First-principles data

## zircon-type HfSiO₄(110) surface, thickness t = 9.3 Å
PBE results
remark: doubtful: it includes the strain energy of another functional's geometry
surface energy: 1.18 J/m2

## wurtzite CdS [P63mc], (11-20) surface, 4.2 Å film
MACE-MPA-0 (machine-learned potential) results
surface energy: 0.24 J/m2

## CaSrO₄(100) surface [I422, no. 97], thickness t = 7.3 Å
PBEsol results
surface energy: 1.01 J/m2

## GaAlN₂(112̄0) surface [P3m1, no. 156], thickness t = 6.3 Å
PBE results
surface energy: 1.88 J/m2